When the W_Hf–H_i pair in monoclinic HfO2 (P21/c, no. 14) (net spin 2 μB at charge +1 and 1 μB at charge 0, in a metastable form at charge +1) is calculated with r²SCAN (remark: the spin is unsure; a lower electronic state was found; one vibration describes it poorly; from an extrapolated curve; such values missed their lab check), the Huang Rhys factor (charge 0, from the geometry of charge +1) is 36.
When the F_O–Hf_Si pair in α-quartz SiO2 (net spin 0 μB at charge +1 and 1 μB at charge 0, in a metastable form at charge +1) is calculated with HISS (remark: it has rearranged away from the named sites; one charge is never the lowest (negative U); one vibration describes it poorly; such values missed their lab check), the Huang Rhys factor (charge +1, from the geometry of charge 0) is 110, the effective phonon energy (charge +1, along the +1/0 configuration coordinate) is 33 meV, the Huang Rhys factor (charge 0, from the geometry of charge +1) is 68, the effective phonon energy (charge 0, along the +1/0 configuration coordinate) is 30 meV and the emission width at 0 K (hole capture at charge 0) is 0.74 eV.
When the point defect H_i in tungstenite (WS2) (P63/mmc, no. 194) (net spin 0 μB at charge +1 and 1 μB at charge 0, in a metastable form at charge +1) is calculated with r²SCAN (remark: one vibration describes it poorly; such values missed their lab check), the Huang Rhys factor (charge +1, from the geometry of charge 0) is 9.8, the effective phonon energy (charge +1, along the +1/0 configuration coordinate) is 59 meV and the effective phonon energy (charge 0, along the +1/0 configuration coordinate) is 59 meV.
When the V_N–H_i pair in beta-Si3N4 (on the N site with 3 Si neighbours at a mean 1.74 Å, net spin 0 μB at charge 0 and 1 μB at charge -1, in a metastable form at charge 0) is calculated with DD-r2SCAN (remark: one charge is never the lowest (negative U); one vibration describes it poorly; such values missed their lab check), the Huang Rhys factor (charge 0, from the geometry of charge -1) is 29, the effective phonon energy (charge 0, along the 0/-1 configuration coordinate) is 49 meV, the Huang Rhys factor (charge -1, from the geometry of charge 0) is 31, the effective phonon energy (charge -1, along the 0/-1 configuration coordinate) is 43 meV, the emission width at 0 K (electron capture at charge 0) is 0.56 eV and the emission width at 0 K (hole capture at charge -1) is 0.55 eV.
We ran DD-r2SCAN on the As_N–F_N pair in GaN (net spin 0 μB at charge +2 and 1 μB at charge +1, in a metastable form at charge +2) (remark: one charge is never the lowest (negative U); one vibration describes it poorly; such values missed their lab check) and found that its Huang Rhys factor (charge +2, from the geometry of charge +1) is 56, its effective phonon energy (charge +2, along the +2/+1 configuration coordinate) is 24 meV, its effective phonon energy (charge +1, along the +2/+1 configuration coordinate) is 28 meV and its emission width at 0 K (hole capture at charge +1) is 0.46 eV.
We ran DD-r2SCAN on the point defect P_O in beta-Ga2O3 (C2/m, no. 12) (on the O site with 3 Ga neighbours at a mean 1.91 Å, net spin 0 μB at charge +3 and 1 μB at charge +2, in a metastable form at charge +3) (remark: it has rearranged away from the named sites; a lower electronic state was found; one charge is never the lowest (negative U); one vibration describes it poorly; from an extrapolated curve; such values missed their lab check) and found that its Huang Rhys factor (charge +2, from the geometry of charge +3) is 57.
We ran HISS on a vacancy of B in h-BN (P63/mmc) (net spin 1 μB at charge -2 and 0 μB at charge -3, in a metastable form at charge -2) (remark: an unsure charge correction; one vibration describes it poorly; such values missed their lab check) and found that its Huang Rhys factor (charge -2, from the geometry of charge -3) is 48, its effective phonon energy (charge -2, along the -2/-3 configuration coordinate) is 32 meV, its Huang Rhys factor (charge -3, from the geometry of charge -2) is 8.4, its effective phonon energy (charge -3, along the -2/-3 configuration coordinate) is 75 meV and its emission width at 0 K (electron capture at charge -2) is 0.37 eV.
We ran HISS on In on Zn's site next to a vacancy of O in wurtzite ZnO (P63mc) (net spin 0 μB at charge +3 and 1 μB at charge +2, in a metastable form at charge +2) (remark: one charge is never the lowest (negative U); the pair isn't bound at some charges; one vibration describes it poorly; from an extrapolated curve; such values missed their lab check) and found that its Huang Rhys factor (charge +2, from the geometry of charge +3) is 82.